Calculated properties

| formula | case | functional | remark | Al–N distance (attacked atom to leaving atom) [Å] | Al–S distance (attacked atom to the molecule's S) [Å] | separation between the incoming molecule's S and the transferred H [Å] | distance between the leaving N and the transferred H [Å] |
|---|---|---|---|---|---|---|---|
| amorphous AlN | reaction Al-N + H2S → Al-SH + H-N of one molecule with one Al-N bond, at one 1.84 Å bond picked for a low transition state, with the attacked Al bonded to 4 N, and the leaving N to 4 Al at angles of 87°, 119° and 125° to the bond, in the product | r2SCAN+rVV10 | a learned potential made the glass; other bonds change too; the attacked bond doesn't fully break | 1.87 | 2.28 | 2.87 | 1.03 |